First-principles data

MoC(11-20) on a trigonal SiO2(10-10) substrate
functional: r2SCAN+rVV10 with HSE06 band edges
remark: this method failed a lab check: a barrier's change between two metals on one substrate
electron barrier: 3.13 eV
hole barrier: 4.73 eV

Tm(0001) on a PdSe2(001) substrate
functional: r2SCAN+rVV10 with HSE06 band edges
remark: this method failed a lab check: a barrier's change between two metals on one substrate; 4f levels left out
electron barrier: 0.10 eV

TiIr on In2AsP(001)
functional: r2SCAN with HSE06 band edges
remark: this method failed its lab check
electron barrier: -0.23 eV

P6/mmm SrAg5(10-10) on Pbca PdSe2(001)
functional: r2SCAN+rVV10 with HSE06 band edges
remark: this method failed a lab check: a barrier's change between two metals on one substrate
electron barrier: 0.29 eV

HfW2(100) on a Cd2GeAs4(001) substrate
functional: r2SCAN+rVV10 with HSE06 band edges
remark: this method failed a lab check: a barrier's change between two metals on one substrate
electron barrier: 0.46 eV
hole barrier: 0.27 eV

a-TiO1.71N0.19–4H-SiC interface
functional: r2SCAN with hybrid band edges
remark: a learned potential made the glass; this method failed a lab check: barrier for electrons
electron barrier: -0.496 eV

Pm-3m Sr3SnO(111) on P3121 BiPO4(0001)
functional: r2SCAN+rVV10 with HSE06 band edges
remark: this method failed a lab check: a barrier's change between two metals on one substrate
electron barrier: 1.35 eV

monolayer Bi2Te3 on HfTe2
functional: r2SCAN+rVV10 with HSE06 band edges
remark: this method failed a lab check: a barrier's change between two contacts, against spectra
electron barrier: -0.382 eV
hole barrier: 0.82 eV

PdSb2(100) on a FeSe2(010) substrate
functional: r2SCAN+rVV10 with HSE06 band edges
remark: this method failed a lab check: a barrier's change between two metals on one substrate
electron barrier: 0.99 eV
hole barrier: 0.56 eV

a-Al0.9Ba0.1O1.05N0.26–4H-SiC interface
functional: r2SCAN with hybrid band edges
remark: a learned potential made the glass; this method failed a lab check: barrier for electrons
electron barrier: 0.611 eV

GdSi/InGaAs2(001)
functional: r2SCAN with HSE06 band edges
remark: this method failed a lab check: a barrier's change between two contacts on one III–V crystal; this method failed a lab check: a barrier's change between two nitrides or other such compounds on Si or Ge; 4f levels left out
electron barrier: -0.04 eV
hole barrier: 0.56 eV

a-Si0.6Ge0.4O2–1L MoSe2 interface
functional: r2SCAN with hybrid band edges
remark: a learned potential made the glass; this method failed its lab check
electron barrier: 1.373 eV
hole barrier: 5.37 eV